Calculated properties

crystal; space group; system; functional; result
K2CuVSe2S2; Fdd2; temperature: 300; Boltzmann equation in r²SCAN; "mean width of the phonons, as a share of their frequency, at 300 K by the Boltzmann equation in r2SCAN 6.13 %; share of the lattice thermal conductivity that is tunnelling between modes at 300 K by the Boltzmann equation in r2SCAN 27.50 %"
YCuZnAsP; P3m1; temperature: 900, bands: hse06, carriers: electrons, doping: 19; phonons at Γ and the response to a field (r²SCAN); "static permittivity, as AMSET was given it 26.8; polar phonon's effective energy 31 meV"